Calculated properties

C17H11NO4 in P-1 by r2SCAN+rVV10 => Vzz at the N nucleus -6.99 ×10²¹ V/m², EFG asymmetry (N) 0.20, N quadrupolar coupling constant CQ (absolute value) 3.45 MHz, position of the highest-frequency peak in the nitrogen NQR spectrum 2.77 MHz
Ca2MgF6 in P42/mnm by r2SCAN => Vzz at the Ca nucleus 2.40 ×10²¹ V/m², EFG asymmetry (Ca) 0.16, Ca quadrupolar coupling constant CQ (absolute value) 2.37 MHz, position of the highest-frequency peak in the calcium NQR spectrum 0.506 MHz, Vzz at the Mg nucleus 0.63 ×10²¹ V/m², EFG asymmetry (Mg) 0.61